Q: What does DFT-PBEsol give for KLi2F3 (I4/mmm)?
A: The CBM effective mass is 0.62 m_0.

Task: estimate the DFT (LDA) result for the orthorhombic ordered Rb₀.₅K₀.₅C (010) surface (Pnma) (11.4 Å film).
Answer: EA 1.02 eV

Task: estimate the DFT (r2SCAN) result for a neutral copper vacancy defect (5-fold site) in tetragonal Cu3 Ga4 La1 (P4/mmm) (32-atom cell, from the pure elements).
Answer: E_f 0.85 eV

Q: What does hybrid DFT (HSE06) give for a neutral S-on-Pb antisite (next to 5 S and 1 Se) in Pb7S6Se (R-3) (28-atom cell, from the pure elements) (remark: doubtful)?
A: The E_f is 2.43 eV.

Task: estimate the hybrid DFT (HSE06) result for a neutral gallium vacancy defect in orthorhombic Ga2 In9 Sn1 (Pmmm) (24-atom cell).
Answer: density of states N(E) averaged over approximately EF ± 0.4 eV 0.405 states/eV per atom

Task: estimate the SCAN0 result for As substituting for Se (next to 3 Bi) in Ca2Bi2Se5 (P-3m1) (5% As).
Answer: calculated highest occupied to lowest unoccupied eigenvalue gap 0.000 eV

Q: What does N12-SX give for a (010)-oriented film of Cd1 F1 H1 O1 (about 11 Å thick (on the ordered crystal's own axes))?
A: The EA is 3.90 eV.

Q: What does DFT-PBEsol give for Pt substituting for Ir in Nb3Ir (Pm-3n) (12.5% Pt)?
A: The density of states N(E) averaged over approximately EF ± 0.4 eV is 0.793 states/eV per atom.

Q: What does DFT (r2SCAN) give for S substituting for Se (site 2 of 4) in Hg5Zn2Se7 (P1) (1 in 14)?
A: The substitutional energy is -0.01 eV.

Q: What does HSE06+D3(BJ) give for monoclinic S5 Se5 Sn3 Zr2 (Cm)?
A: The calculated band-gap energy is 0.69 eV.

Q: What does DFT-PBEsol give for triclinic O2 Si1 (P1)?
A: The lattice constant a is 4.953 Å, the unit cell dimension b is 7.135 Å and the unit-cell edge length c is 7.139 Å.

Task: estimate the hybrid DFT (HSE06) result for the inverse trirutile WV₂O₆ (100) surface (7.0 Å film) (remark: doubtful: the run may have ended in a false, metastable or unconverged electronic or spin state).
Answer: net spin moment 0.37 μB per atom

Task: estimate the mBEEF result for Pt substituting for Ag in Au2Ag (I4/mmm) (1 in 9) (remark: doubtful: it includes the strain energy of another functional's geometry).
Answer: substitutional energy 0.17 eV

Q: What does DFT-PBEsol give for hexagonal Hf6 P2 Pt1 (P6̄2m)?
A: The density of states N(E) averaged over approximately EF ± 0.2 eV is 0.627 states/eV per atom, the Voigt–Reuss–Hill shear modulus is 80.98 GPa, the E_VRH is 207.7 GPa, the C11 is 259.2 GPa, the C12 is 108.6 GPa and the C13 is 118.7 GPa.

Q: What does DFT-PBEsol give for a neutral hydrogen vacancy defect in orthorhombic Cs2 H2 Pd1 (Pnnm) (30-atom cell) (remark: doubtful)?
A: The calculated widest band gap in the vicinity of the Fermi level is 0.867 eV.

Q: What does MACE-MPA-0 (machine-learned potential) give for gallium replacing aluminum (site 4 of 4) in tetragonal Al9 Hf2 Sc1 (P4/mmm) (1 in 36)?
A: The substitutional energy is -0.02 eV.